DFT results

Compound; System; Theory; Remark; Surface excess energy per unit area relative to the parent crystal and gaseous H2O at 0 K, averaged over both sides [J m⁻²]; E_rel w.r.t. monoclinic P21/c bulk and H2O(g) at 0 K [meV per cation]
a free-standing (001) film of 6 cation layers cut from polar orthorhombic (Pca21) ZrO2; polar axis c, with 2 H2O taken up on each face per 27 Å² cell, faces named by its polarization as cut; r2SCAN+rVV10; "not checked against measurements; the film left that phase as it relaxed, and what it became depends on the search"; -0.135; -2.8